Task: estimate the HSE06 result for interstitial H (charge 0; as H on metal; nearest metals Zn at 1.7 Å, In at 2.2 Å, Zn at 2.3 Å, Zn at 2.7 Å and In at 3.2 Å) in amorphous In-Zn mixed oxide with a molar In-to-Zn ratio of 1:2 (remark: not checked against measurements; a learned potential made the glass; the structure isn't a minimum in HSE06).
Answer: ½[ε(q+1/q) − ε(q/q−1)], positive if this form is never stable, counting only the hydride at -1 2.47 eV

Task: estimate the HSE06 result for an O vacancy with one H 3.3 Å away (charge 0; as H on metal; the missing O was bonded to 1 In, 1 Ga and 1 Zn; the metals nearest to the vacant site are In at 1.7 Å, Zn at 2.1 Å, In at 2.2 Å, Ga at 3.4 Å and In at 3.5 Å) in amorphous 2:1:2 indium-gallium-zinc oxide (remark: not checked against measurements; a learned potential made the glass; a separate and much higher structure than the next lower charge's).
Answer: ΔE vs. the mean of the q+1 and q−1 charge states (state q never stable if ΔE > 0) 2.04 eV

Q: What does HSE06 give for an O vacancy holding one H (charge 0; as H on metal; the missing O was bonded to 3 Ga; nearest metals Ga at 1.5 Å, Ga at 2.9 Å, Ga at 3.1 Å, Ga at 3.2 Å and Ga at 3.3 Å) in amorphous Ga-Zn mixed oxide with a molar Ga-to-Zn ratio of 5:1 (remark: not checked against measurements; a learned potential made the glass)?
A: The ΔE vs. the mean of the q+1 and q−1 charge states (state q never stable if ΔE > 0) is 1.23 eV.

Task: estimate the HSE06 result for an O vacancy holding one H (charge 0; as H on metal; the missing O was bonded to 4 In; nearest metals In at 2.1 Å, In at 2.1 Å, In at 2.1 Å, In at 2.6 Å and In at 2.9 Å) in amorphous 3:2:1 indium-gallium-zinc oxide (remark: not checked against measurements; a learned potential made the glass; a separate and much higher structure than the next lower charge's; it may ionize in a larger cell).
Answer: ΔE vs. the mean of the q+1 and q−1 charge states (state q never stable if ΔE > 0) 2.49 eV

Q: What does HSE06 give for an O vacancy with one H 2.7 Å away (charge 0; as H on metal; the missing O was bonded to 1 In and 2 Zn; the metals nearest to the vacant site are In at 1.7 Å, Zn at 2.2 Å, Zn at 2.5 Å, Zn at 2.6 Å and Zn at 3.1 Å) in amorphous In-Zn mixed oxide with a molar In-to-Zn ratio of 1:5 (remark: not checked against measurements; a learned potential made the glass)?
A: The ΔE vs. the mean of the q+1 and q−1 charge states (state q never stable if ΔE > 0) is 0.40 eV.

Q: What does HSE06 give for an O vacancy holding one H (charge 0; as H on metal; the missing O was bonded to 3 In; nearest metals In at 2.1 Å, In at 2.2 Å, In at 2.3 Å, Ga at 3.0 Å and Zn at 3.4 Å) in amorphous 4:2:3 indium-gallium-zinc oxide (remark: not checked against measurements; a learned potential made the glass; a separate and much higher structure than the next lower charge's; it may ionize in a larger cell)?
A: The ΔE vs. the mean of the q+1 and q−1 charge states (state q never stable if ΔE > 0) is 1.94 eV.

Q: What does HSE06 give for interstitial H (charge 0; as H on metal; nearest metals Ga at 1.8 Å, Ga at 2.5 Å, Zn at 2.7 Å, Zn at 3.1 Å and Zn at 3.3 Å) in amorphous 1:3:6 indium-gallium-zinc oxide (remark: not checked against measurements; a learned potential made the glass)?
A: The ½[ε(q+1/q) − ε(q/q−1)], positive if this form is never stable, counting only the hydride at -1 is 2.27 eV.

Task: estimate the HSE06 result for an O vacancy holding one H (charge 0; as H on metal; the missing O was bonded to 2 In and 1 Ga; nearest metals In at 2.0 Å, In at 2.1 Å, Ga at 2.2 Å, Ga at 3.4 Å and In at 3.5 Å) in non-crystalline InGaZnO₄ formed by cooling at 270 kelvin per picosecond (remark: not checked against measurements; a learned potential made the glass; the structure isn't a minimum in HSE06; a separate and much higher structure than the next lower charge's).
Answer: ΔE vs. the mean of the q+1 and q−1 charge states (state q never stable if ΔE > 0) 2.66 eV

Q: What does HSE06 give for an O vacancy (charge +1; the missing O was bonded to 2 In and 2 Zn; nearest metals Zn at 1.8 Å, In at 2.2 Å, In at 2.5 Å, Zn at 2.6 Å and Ga at 3.3 Å) in amorphous 1:1:2 indium-gallium-zinc oxide (remark: not checked against measurements; a learned potential made the glass)?
A: The ΔE vs. the mean of the q+1 and q−1 charge states (state q never stable if ΔE > 0) is 0.96 eV.

Q: What does HSE06 give for interstitial H (charge 0; as H on metal; nearest metals Zn at 1.6 Å, Zn at 1.7 Å, Zn at 2.8 Å, In at 2.9 Å and Zn at 3.4 Å) in amorphous In-Zn mixed oxide with a molar In-to-Zn ratio of 1:3 (remark: not checked against measurements; a learned potential made the glass; the structure isn't a minimum in HSE06)?
A: The ½[ε(q+1/q) − ε(q/q−1)], positive if this form is never stable, counting only the hydride at -1 is 2.18 eV.

Q: What does HSE06 give for interstitial H (charge 0; as H on metal; nearest metals Zn at 1.8 Å, Zn at 1.9 Å, In at 2.1 Å, Zn at 2.1 Å and In at 3.2 Å) in amorphous 5:1:6 indium-gallium-zinc oxide (remark: not checked against measurements; a learned potential made the glass; the structure isn't a minimum in HSE06)?
A: The ½[ε(q+1/q) − ε(q/q−1)], positive if this form is never stable, counting only the hydride at -1 is 2.20 eV.

Task: estimate the HSE06 result for an O vacancy with one H 2.5 Å away (charge 0; as H on metal; the missing O was bonded to 1 Ga and 2 Zn; the metals nearest to the vacant site are Ga at 1.6 Å, Zn at 1.7 Å, Zn at 2.3 Å, Ga at 3.2 Å and Ga at 3.4 Å) in amorphous Ga-Zn mixed oxide with a molar Ga-to-Zn ratio of 1:1 (remark: not checked against measurements; a learned potential made the glass).
Answer: ΔE vs. the mean of the q+1 and q−1 charge states (state q never stable if ΔE > 0) 1.36 eV